Simulation summary

Q: What does AM05 give for CuAu3Sn4Sb4 (P-43m)?
A: The E_mix (ref. AuSnSb and CuSnSb, both F4̄3m) is 7.122 meV atom⁻¹.

Task: estimate the LDA (VWN) result for CuAuSn2Sb2 (P-4m2) (remark: doubtful: it includes the strain energy of another functional's geometry).
Answer: E_mix (ref. AuSnSb and CuSnSb, both F4̄3m) 10.95 meV atom⁻¹